Q: What does rev-vdW-DF2 give for the band of the bend of OH bonded to Hf and Si (mixed with the Si-O stretch of O bonded to Hf and Si; 2 modes per cell) at the reacting site after the step O-HfI3* + NH3 → O-HfI2(NH2)* + HI (earlier: HfI4 binds at O-H and loses I as HI) on α-cristobalite SiO2(101) with 4.9 single silanols per nm² (1.6 nm² cell) (remark: not checked against measurements; the product may have lower forms)?
A: The infrared band strength per cell for out-of-plane polarisation is 540 km/mol.